Calculated properties

When Au2 Si4 Sr3 (space group C2/m, No. 12) is calculated with DFT-r2SCAN, the formation enthalpy is -0.7 eV per atom.
We ran DFT-r2SCAN on Ag1 Cl8 Na6 (space group Fm-3m, No. 225) and found that its formation enthalpy is -1.8 eV per atom.
When Ga1 Pd4 Pt3 (space group C2/m, No. 12) is calculated with DFT-r2SCAN, the formation enthalpy is -0.2 eV per atom.
When In1 Mg3 Sn1 (space group P2₁/m, No. 11) is calculated with DFT-r2SCAN, the formation enthalpy is -0.1 eV per atom.
We ran DFT-r2SCAN on Ca2 Ga2 Ni3 (space group C2/m, No. 12) and found that its formation enthalpy is -0.3 eV per atom.
We ran r2SCAN+U on F7 Na1 Pu2 (space group R-3m, No. 166) and found that its formation enthalpy is -3.9 eV per atom.
We ran r2SCAN+rVV10 on Ge1 S1 Sb4 Te6 (space group P-3m1, No. 164) and found that its formation enthalpy is -0.1 eV per atom.
When Cl6 La1 Rb3 (space group R-3, No. 148) is calculated with r2SCAN+rVV10, the formation enthalpy is -2.5 eV per atom.
We ran DFT-r2SCAN on TiFeNiAl (space group F-43m) and found that its formation enthalpy is -0.5 eV per atom.
We ran DFT-r2SCAN on Al1 Ni2 Pt2 Ti2 Zn1 (space group P-4m2, No. 115) and found that its formation enthalpy is -0.7 eV per atom.
When Sr6La2Al5Ta3O24 (space group R-3m) is calculated with DFT-r2SCAN, the formation enthalpy is -3.4 eV per atom.
We ran DFT-r2SCAN on Al2 Fe1 Mn1 (space group Cmmm, No. 65) and found that its formation enthalpy is -0.3 eV per atom.
When ScAuAl (space group Pnma) is calculated with DFT-r2SCAN, the formation enthalpy is -0.8 eV per atom.
When Cs4PtH6 (space group Im-3m) is calculated with r2SCAN+rVV10, the formation enthalpy is -0.3 eV per atom.
We ran r2SCAN+rVV10 on Co1 Cs1 Rh1 Se3 (space group P2₁/m, No. 11) and found that its formation enthalpy is -0.7 eV per atom.
We ran DFT-r2SCAN on NbNi3Se4 (space group P-43m) and found that its formation enthalpy is -0.5 eV per atom.
We ran r2SCAN+rVV10 on Cl8 H2 I1 Rb1 (space group P-1, No. 2) and found that its formation enthalpy is -0.8 eV per atom.
When Cs3 F9 Fe2 (space group P6₃/mmc, No. 194) is calculated with r2SCAN+U, the formation enthalpy is -2.9 eV per atom.
When C4H3KO4 (space group Pbcm) is calculated with r2SCAN+rVV10, the formation enthalpy is -0.9 eV per atom.
We ran DFT-r2SCAN on Hf2CuBi (space group P21/m) and found that its formation enthalpy is -0.1 eV per atom.
When Cu2 In7 La3 (space group R-3m, No. 166) is calculated with DFT-r2SCAN, the formation enthalpy is -0.5 eV per atom.
We ran DFT-r2SCAN on Ga2 Ni3 Sc1 (space group P6/mmm, No. 191) and found that its formation enthalpy is -0.5 eV per atom.
We ran DFT-r2SCAN on Y1 Zn13 (space group Fm-3c, No. 226) and found that its formation enthalpy is -0.2 eV per atom.
We ran DFT-r2SCAN on As4 Fe3 Pt1 (space group Pm, No. 6) and found that its formation enthalpy is -0.1 eV per atom.